diamond cubic Si (Fd-3m), vacancy of Si next to interstitial H, charge 0, spin 1/2, about Cs symmetry, nucleus: Si with 3 Si at 2.34 Å, with the most spin / HSE06 (remark: the isotropic part lacks core polarization) / ²⁹Si A-tensor principal component of least magnitude: -235 MHz / ²⁹Si principal hyperfine coupling constant (intermediate in magnitude): -235 MHz / largest-magnitude principal value of the ²⁹Si hyperfine tensor: -412 MHz
4H-SiC (P63mc), Mn on Si's site, 4H polytype, charge -2, spin 5/2, on the hexagonal site of Si, about C3v symmetry, nucleus: Si with 4 C at 1.82 to 1.90 Å, 3.08 Å from the atom with the most spin, mean of 9 alike / HSE06 (remark: the isotropic part lacks core polarization) / ²⁹Si A-tensor principal component of least magnitude: -5.02 MHz / ²⁹Si principal hyperfine coupling constant (intermediate in magnitude): -5.32 MHz / largest-magnitude principal value of the ²⁹Si hyperfine tensor: -6.56 MHz
β-Si3N4 (P63/m), Ti on Si's site, charge -2, spin 1, about Cs symmetry, nucleus: Si with 4 N at 1.67 to 1.76 Å, 3.32 Å from the atom with the most spin, mean of 2 alike / HSE06 (remark: the isotropic part lacks core polarization) / ²⁹Si A-tensor principal component of least magnitude: -14.0 MHz / ²⁹Si principal hyperfine coupling constant (intermediate in magnitude): -14.2 MHz / largest-magnitude principal value of the ²⁹Si hyperfine tensor: -15.8 MHz
alpha-quartz SiO2, Ge_Si-Ge_Si associate, charge -1, spin 1/2, about C1 symmetry, nucleus: Si with 4 O at 1.58 to 1.63 Å, 3.2 Å from the atom with the most spin / HSE06 (remark: this charge is never the stable one; the isotropic part lacks core polarization) / ²⁹Si A-tensor principal component of least magnitude: -19.2 MHz / ²⁹Si principal hyperfine coupling constant (intermediate in magnitude): -19.3 MHz / largest-magnitude principal value of the ²⁹Si hyperfine tensor: -22.4 MHz
zinc-blende Si0.5Ge0.5, P_Ge-V_Si associate, an ordered alloy, charge -1, spin 1, about C3v symmetry, nucleus: Si with 4 Ge at 2.40 to 2.41 Å, 2.41 Å from the atom with the most spin, mean of 3 alike / HSE06 (remark: the ground state is unsure; the isotropic part lacks core polarization) / ²⁹Si A-tensor principal component of least magnitude: -1.10 MHz / ²⁹Si principal hyperfine coupling constant (intermediate in magnitude): -2.01 MHz / largest-magnitude principal value of the ²⁹Si hyperfine tensor: -4.85 MHz
sinoite (Si2N2O), point defect V_N, charge 0, spin 1/2, about C1 symmetry, nucleus: Si with 1 O at 1.62 Å and 3 N at 1.72 to 1.73 Å, 3.04 Å from the atom with the most spin / HSE06 (remark: a lower, rearranged state exists; the state is in doubt; the isotropic part lacks core polarization) / ²⁹Si A-tensor principal component of least magnitude: -25.1 MHz / ²⁹Si principal hyperfine coupling constant (intermediate in magnitude): -25.2 MHz / largest-magnitude principal value of the ²⁹Si hyperfine tensor: -30.7 MHz